First-principles data

tetragonal Au2AgCuZr2Mg2 [P-4m2] was studied in DFT-r2SCAN, where its resistivity–mean free path product along the worst axis equals 17.5 ×10⁻¹⁶ Ω m².

Within r²SCAN+rVV10 shifted to the HSE06 gap, triclinic C5H4O2N4 [P-1] is found to have an index of refraction at 589 nm for light polarized almost perpendicular to the ac-plane of 1.50, a refractive index at 589 nm for light polarized at 10° to a of 1.92 and a principal index of refraction at λ = 589 nm with vibration direction 30° from c of 2.06.

Within DFT-r2SCAN, TiNbGa2 [Amm2] is found to have a reflectivity (450 nm) of 46 %, a reflectivity (550 nm) of 48 %, a reflectivity (633 nm) of 51 % and a reflectivity (650 nm) of 51 %.

TmFe6Ge6 [Immm] was studied in DFT-r2SCAN, where its 5d-projected electron count per Tm site in the occupied bands equals 2.6, its E_F-referenced center of mass of the occupied Tm 5d partial DOS equals -3.61 eV, its 3d-projected electron count per Fe site in the occupied bands equals 6.8, its E_F-referenced center of mass of the occupied Fe 3d partial DOS equals -2.95 eV, its 4s-projected electron count per Ge site in the occupied bands equals 1.4 and its E_F-referenced center of mass of the occupied Ge 4s partial DOS equals -9.40 eV.

orthorhombic Cs2PoOF4 [Cmcm] was studied in DFT-r2SCAN, where its electric field gradient V_zz at Po equals -159 ×10²¹ V/m², its asymmetry parameter η of the Po EFG tensor equals 0.01, its electric field gradient V_zz at O equals 13.1 ×10²¹ V/m², its asymmetry parameter η of the O EFG tensor equals 0.04, its absolute value of the nuclear quadrupole coupling constant of oxygen equals 8.09 MHz and its maximum oxygen nuclear quadrupole resonance (NQR) frequency equals 2.42 MHz.

Within DFT-r2SCAN, tetragonal CrMo4V [P4/mmm] is found to have a resistivity–mean free path product along the worst axis of 7.52 ×10⁻¹⁶ Ω m².

Within DFT-r2SCAN, orthorhombic SnAuLa2 [Amm2] is found to have an optical dielectric constant (real part, 633 nm) of 1.4 and an ε_2 at 633 nm of 18.

Within r²SCAN+U+rVV10 shifted to the HSE06 gap, monoclinic TiMnKCl6 [C2/c] is found to have a refractive index n (λ → ∞) of 1.74, a high-frequency dielectric constant of 3.02, a refractive index n (λ = 589 nm) of 1.77, a long-wavelength Δn of 0.029, a double refraction for 589 nm light of 0.038 and an E_onset (direct absorption, α = 1/μm) of 2.97 eV.